{"formula": "InGaZnO4 with an amorphous structure", "case": "In atom (neighbours O at 2.08, 2.11, 2.12, 2.19 and 2.27 Å; nearest metal Ga at 2.93 Å; 5.14 Å from the defect) at an O vacancy (charge +1; the missing O was bonded to 1 In, 2 Ga and 1 Zn; nearest metals Ga at 2.0 Å, In at 2.4 Å, Ga at 2.5 Å, Ga at 2.8 Å and Zn at 2.9 Å)", "xc": "HSE06 on r2SCAN geometries", "remark": "not checked against measurements; a learned potential made the glass; it may ionize in a larger cell; this method's Ga and In couplings were 30 to 70% too small in two measured radicals; the isotropic part lacks core polarization; this form is never the stable one in HSE06", "isotropic part of the ¹¹⁵In hyperfine tensor [MHz]": 124, "smallest-magnitude eigenvalue of the In-115 hyperfine matrix [MHz]": 119, "A_mid(¹¹⁵In) (hyperfine principal value of intermediate magnitude) [MHz]": 120, "principal value of A(¹¹⁵In) with the largest magnitude [MHz]": 132}